## hexagonal LaBr3, temperature: 600 K
r2SCAN+rVV10 results
median mean free path (MFP) of heat-conducting phonons: 5.3 nm
median v_g (heat carriers): 1.7 km/s
median phonon lifetime (heat-carrying modes): 2.7 ps

## monoclinic Cu8O7 in Cm, temperature: 300 K
r²SCAN results
median mean free path (MFP) of heat-conducting phonons: 46 nm
median v_g (heat carriers): 3.2 km/s
median phonon lifetime (heat-carrying modes): 14 ps

## Mn3Co20B6 in Fm-3m, at 300 K
r²SCAN results
median mean free path (MFP) of heat-conducting phonons: 39 nm
median v_g (heat carriers): 3.3 km/s
median phonon lifetime (heat-carrying modes): 9.9 ps

## orthorhombic TmCrO3, temperature: 300 K
r2SCAN+U results
median mean free path (MFP) of heat-conducting phonons: 88 nm
median v_g (heat carriers): 3.1 km/s
median phonon lifetime (heat-carrying modes): 25 ps

## V2O5 in C2/m, at 600 K
r2SCAN+rVV10 results
median mean free path (MFP) of heat-conducting phonons: 7.5 nm
median v_g (heat carriers): 3.5 km/s
median phonon lifetime (heat-carrying modes): 2.3 ps

## Ti3SeCl7 in P3, at 300 K
r2SCAN+U+rVV10 results
median mean free path (MFP) of heat-conducting phonons: 27 nm
median v_g (heat carriers): 2.3 km/s
median phonon lifetime (heat-carrying modes): 11 ps

## K3PS4 in Pnma, at 300 K
r2SCAN+rVV10 results
median mean free path (MFP) of heat-conducting phonons: 8.0 nm
median v_g (heat carriers): 2.0 km/s
median phonon lifetime (heat-carrying modes): 4.0 ps

## BiMnO3 in C2/c, at 300 K
r2SCAN+U results
median mean free path (MFP) of heat-conducting phonons: 22 nm
median v_g (heat carriers): 2.1 km/s
median phonon lifetime (heat-carrying modes): 8.9 ps

## orthorhombic CuRhGeS4 in Imma, temperature: 600 K
r²SCAN results
median mean free path (MFP) of heat-conducting phonons: 64 nm
median v_g (heat carriers): 3.2 km/s
median phonon lifetime (heat-carrying modes): 17 ps

## rhombohedral Li16Nb2ON8 in R-3, temperature: 600 K
r²SCAN results
median mean free path (MFP) of heat-conducting phonons: 10 nm
median v_g (heat carriers): 5.2 km/s
median phonon lifetime (heat-carrying modes): 1.6 ps

## Zn2GaCr3Se8 in R-3m, at 600 K
r²SCAN results
median mean free path (MFP) of heat-conducting phonons: 56 nm
median v_g (heat carriers): 2.6 km/s
median phonon lifetime (heat-carrying modes): 18 ps

## hexagonal Mn3CrO8 in P6_3mc, temperature: 600 K
r2SCAN+U results
median mean free path (MFP) of heat-conducting phonons: 34 nm
median v_g (heat carriers): 4.0 km/s
median phonon lifetime (heat-carrying modes): 8.4 ps

## tetragonal BeCdSi2As4 in I-4, temperature: 600 K
r²SCAN results
median mean free path (MFP) of heat-conducting phonons: 120 nm
median v_g (heat carriers): 2.5 km/s
median phonon lifetime (heat-carrying modes): 43 ps

## monoclinic La3AlCrS7 in P2_1, temperature: 600 K
r²SCAN results
median mean free path (MFP) of heat-conducting phonons: 14 nm
median v_g (heat carriers): 2.5 km/s
median phonon lifetime (heat-carrying modes): 5.3 ps

## orthorhombic Sr2MnS3 in Pnma, temperature: 600 K
r²SCAN results
median mean free path (MFP) of heat-conducting phonons: 9.9 nm
median v_g (heat carriers): 2.5 km/s
median phonon lifetime (heat-carrying modes): 3.6 ps

## trigonal CaPtTeO6 in P312, temperature: 300 K
r²SCAN results
median mean free path (MFP) of heat-conducting phonons: 47 nm
median v_g (heat carriers): 2.8 km/s
median phonon lifetime (heat-carrying modes): 16 ps